First-principles data

1. ferroelectric orthorhombic hafnia, vacant Hf site adjacent to a vacant O site: r2SCAN (remark: the host may rearrange around v_Hf–v_O(+1); the host may rearrange around v_Hf(-1); v_Hf can rearrange into a lower defect) association energy (positive if bound) for (Vac_Hf–Vac_O)⁺¹ from Vac_Hf⁻¹ + Vac_O⁺² 1.72 eV